PBE+D3(BJ) gives TiBiO3 (space group R-3) a Voigt–Reuss–Hill shear modulus of 25.58 GPa, an isotropic Young's modulus in the Voigt–Reuss–Hill (VRH) scheme of 60.42 GPa, a C11 of 78.87 GPa, a C12 of 32.83 GPa and a C13 of 3.14 GPa. PET-OMAD-S (machine-learned potential) predicts that an isolated sheet of InS has a lowest optical-branch frequency at the BZ center (negative for an imaginary mode) of 32.44 cm-1. DFT (r2SCAN) predicts that ordered Zr0.5Ti0.5V2Si6 (space group P2, monoclinic) has a mean density of states in a window of roughly ±0.4 eV centred on EF of 0.335 states/eV per atom. When ZrCaO3 (perovskite, Pnma) is measured, the formation enthalpy is -1766.9 kJ/mol (298.15 K). DFT-PBE gives cubic ZrCaO3 (space group Pm-3m, cubic) (relaxed from Cmmm) a formation energy from the elements of -3.15 eV per atom. SCAN predicts that Ga3Ni2 (space group P-3m1, trigonal) has a mean density of states in a window of roughly ±0.2 eV centred on EF of 0.246 states/eV per atom. DFT (LDA) predicts that Au2Sc3CsTe6 (space group C2/m, monoclinic) (uniaxial strain ∥ [010]: -1.5%) has a cell volume per atom of 28.6 Å3/atom. MACE-MPA-0 (machine-learned potential) predicts that MnPdCo (space group I4mm, tetragonal) (remark: not the ground state; doubtful: it relaxed to a cell whose proportions differ from the given one's by over 8%) has a Voigt–Reuss–Hill shear modulus of 49.42 GPa, an isotropic Young's modulus in the Voigt–Reuss–Hill (VRH) scheme of 131.6 GPa, a C11 of 207.9 GPa, a C12 of 52.88 GPa, a C13 of 125.3 GPa and a C33 of 149.2 GPa. DFT-PBEsol gives MoW2 (space group P-3m1, trigonal) ((0001)-plane biaxial strain: -1.5%) (remark: without LO-TO splitting) a maximum zone-center phonon frequency (no LO-TO splitting) of 243 cm-1. DFT (LDA) predicts that antifluorite Li2S has an effective mass of electrons of 0.40 m_e. DFT-PBE gives Sn3TiS7Te (space group R3m, rhombohedral) ((0001)-plane biaxial strain: +1.5%) (remark: doubtful: the gap is so narrow that the bands may be crossed or inverted) a theoretical direct band gap of 0.357 eV. DFT-PBEsol predicts that FeLi2O3 (space group Cmc2_1, orthorhombic) (remark: doubtful: the gap is so narrow that the bands may be inverted) has a directional harmonic mean hole mass ⟨1/mh*⟩⁻¹ of 4.083 m_e. DFT (r2SCAN) gives Ni3CoGe2Si2 (space group Pm, monoclinic) a mean density of states in a window of roughly ±0.2 eV centred on EF of 0.269 states/eV per atom. HSEsol predicts that an isolated sheet of PtSnS4 has an E_vac − E_VBM of 6.76 eV. PET-MAD-S 1.6 (machine-learned potential) predicts that Cs2PdAgF6 (space group Fm-3m) has a cell volume per atom of 17.2 Å3/atom. PBE+D3(BJ) gives VPtSSe3 (space group P3m1) a cell volume per atom of 19.4 Å3/atom. DFT-PBE predicts that ordered VTa0.5Nb0.5O4 (space group Pm, monoclinic) (ferromagnetic configuration) (remark: doubtful: it includes the strain energy of another functional's geometry) has a formation energy from the elements of -2.51 eV per atom. DFT-PBE predicts that ordered Sr0.5Ca0.5HfO3 (space group P4/mmm, tetragonal) has a lowest optical-branch frequency at the BZ center (negative for an imaginary mode) of -136.7 cm-1. SevenNet-l3i5 (machine-learned potential) gives GaLiCs2Br6 (space group P4/mmm, tetragonal) a bulk modulus K of 14 GPa. PET-OMAD-S (machine-learned potential) predicts that Sn2CuAu (space group P-3m1, trigonal) has a bulk modulus K of 85 GPa. rVV10 predicts that zinc blende PbSe has an energy relative to the rock-salt phase of 270.4 meV/atom. DFT-PBEsol predicts that TaSiC2 (space group R3m, rhombohedral) has a bulk modulus K of 209 GPa. mBJ predicts that ordered PbZr0.5Hf0.5O3 (space group Fm-3m, cubic) has an effective mass of electrons of 0.34 m_e. DFT-PBE gives CrCTe (space group Pmn2_1, orthorhombic) ((010)-plane biaxial strain: -2%) a mean density of states in a window of roughly ±0.2 eV centred on EF of 0.412 states/eV per atom, an electron spin polarization in an energy window around EF of 55.66 %, a largest local spin magnetic moment μ_spin of 2.340 μB, an E_strain of 9.767 meV/atom and a ⟨σ∥⟩ (tension positive) of -4.917 GPa. DFT-PBEsol gives Zr2LaNaO6 (space group Imm2, orthorhombic) ((001)-plane biaxial strain: +1.2%) a first-shell La bond distance (max.) of 2.449 Å and an ε⊥ (normal to the (001) plane) of -0.902 %. In the lab, unstrained LaAlO3 (amorphous) shows a band gap of 5.6 eV. PBE0@PBE gives cubic LaAlO3 (space group Pm-3m, cubic) (+3% uniaxial deformation along [110], cell otherwise fixed) a theoretical energy band gap of 5.58 eV. rev-vdW-DF2 predicts that ReSnW2S8 (space group P3m1, trigonal) has a mean density of states in a window of roughly ±0.4 eV centred on EF of 0.258 states/eV per atom. WC gives Cu3TeS3Cl (space group R3m) (+3% biaxial strain in the (0001) plane, other dimensions held) (remark: doubtful) a directional harmonic mean hole mass ⟨1/mh*⟩⁻¹ of 0.630 m_e. PET-MAD-S 1.6 (machine-learned potential) predicts that NbSi7C8 (space group P3m1, trigonal) ((0001)-plane biaxial strain: +1.5%) has a cell volume per atom of 11.1 Å3/atom. PET-OMat-S (machine-learned potential) gives ordered Ta0.5Nb0.5C (space group P-6m2, hexagonal) ((0001)-plane biaxial strain: -0.8%) a cell volume per atom of 13.1 Å3/atom. DFT (LDA) predicts that ordered ZnGa0.5Al1.5O4 (space group Cm, monoclinic) (-3% uniaxial deformation along [001], cell otherwise fixed) has a theoretical direct band gap of 2.265 eV. DFT-PBE gives AgTa2 (space group P-3m1, trigonal) (same cell size and shape as Mo2Ag) a basal-plane ρλ of 10.40 10⁻¹⁶ Ω m² and a ρλ along the c-axis of 4.476 10⁻¹⁶ Ω m². WC predicts that Mn2MgSe4 (space group Fd-3m, cubic) (ferromagnetic configuration) has a largest local spin magnetic moment μ_spin of 2.155 μB.